When Zr2As (I4/mcm) is calculated with r2SCAN, the volume is 19.8 Å³ per atom.
When GdHO (R-3m, No. 166) is calculated with r2SCAN, the volume is 13.3 Å³ per atom.
When KTlF4 (P3121) is calculated with HSE06, the volume is 16.3 Å³ per atom.
We ran r2SCAN on BH5Mg (I212121, No. 24) and found that its volume is 11.2 Å³ per atom.